According to SevenNet-0 (machine-learned potential), a (11-20)-oriented rhombohedral HfTiC surface (space group R3m) (6.3 Å slab) has a surface energy per unit area of 2.28 J/m².

According to PBEsol, the (11-20) surface of wurtzite CdS (space group P63mc) (6.2 Å film) has a surface energy per unit area of 0.42 J/m².

At the PET-OMat-S (machine-learned potential) level, a (100)-oriented orthorhombic ZrVSi2 surface (space group Pmn21) (7.3 Å slab) shows a surface energy per unit area of 1.76 J/m².

According to r2SCAN, the (010) surface of Zn5S3SeTe (space group Imm2) (3.9 Å film) has a surface energy per unit area of 0.35 J/m².

According to MACE-MPA-0 (machine-learned potential), a (110)-oriented cubic TaMn2Al surface (space group Fm-3m) (4.2 Å slab) has a surface energy per unit area of 2.23 J/m².

According to PBEsol, a (110)-oriented thortveitite-type Cd2As2O7 surface (space group C2/m) (5.6 Å slab) (remark: doubtful: it includes the strain energy of another functional's geometry) has a surface energy per unit area of 0.61 J/m².

According to vdW-DF-cx, the (001) surface of rock-salt ZnO (space group Fm-3m) (19.2 Å film) has a surface energy per unit area of 1.19 J/m².

According to r2SCAN, a (11-20)-oriented trigonal In2GaTe2Se surface (space group P3m1) (4.2 Å slab) has a surface energy per unit area of 0.17 J/m².

At the EAM (force field) level, a (110)-oriented L21-TiNi2Al surface (4.2 Å slab) shows a surface energy per unit area of 1.39 J/m².

At the MACE-MPA-0 (machine-learned potential) level, a (100)-oriented monoclinic Fe3Ni2 surface (space group C2/m) (17.0 Å slab) shows a surface energy per unit area of 2.45 J/m².

According to PBEsol, a (001)-oriented cubic GeSb surface (space group Fm-3m) (11.4 Å slab) has a surface energy per unit area of 0.39 J/m².

At the SevenNet-l3i5 (machine-learned potential) level, a (010)-oriented monoclinic ZrO2 surface (7.8 Å slab) shows a surface energy per unit area of 2.00 J/m². When ZrO2 (monoclinic, P21/c) is measured, the mean surface energy is 1.9 J/m² (surface enthalpy, derived from calorimetric data).

According to LDA, a (110)-oriented L10 FePt surface (space group P4/mmm) (7.6 Å slab) (remark: doubtful: it includes the strain energy of another functional's geometry) has a surface energy per unit area of 2.82 J/m².

According to optB86b-vdW, a (001)-oriented orthorhombic SrCuO2 surface (8.0 Å slab) (remark: doubtful: it includes the strain energy of another functional's geometry) has a surface energy per unit area of 0.97 J/m².

At the PBE level, a (0001)-oriented hexagonal WPb2 surface (space group P6222) (5.0 Å slab) (remark: doubtful: it includes the strain energy of another functional's geometry) shows a surface energy per unit area of 0.27 J/m².

According to SevenNet-l3i5 (machine-learned potential), a (11-20)-oriented rhombohedral CoMnN2 surface (space group R3m) (6.0 Å slab) has a surface energy per unit area of 1.10 J/m².